formula & system & theory & remark & result \\
\hline
oxygen interstitial in a-InGaZnO4 & at a site where it rests at charge 0 as a peroxide ion, with O bonded to In at 2.12 Å, In at 2.16 Å, and O bonded to In at 2.11 Å, Fermi level at the conduction band minimum, against ½O2 & DD-PBE0 & a learned potential made the glass; not checked against measurements, and a related check on crystals missed; a single hole may be bound too weakly; one site in one model & charged-state formation energy (q = -1) -0.41 eV \\
WF* on Si-terminated t-WSi2(112) & - & r²SCAN+rVV10//rev-vdW-DF2 & the same calculation in rev-vdW-DF2 missed its lab check & E_form (ref. W(s), HF(g), H2(g)) -0.91 eV \\